wurtzite GaN (P63mc), Cr on Ga's site, charge +1, spin 1, about C3v symmetry, nucleus: Ga with 4 N at 1.94 to 1.99 Å, 3.2 Å from the atom with the most spin, mean of 3 alike | HSE06 (remark: the isotropic part lacks core polarization) | isotropic hf interaction constant a of ⁶⁹Ga: 21.3 MHz | dipolar hyperfine coupling T(⁶⁹Ga) (A∥ = A_iso + 2T): 1.48 MHz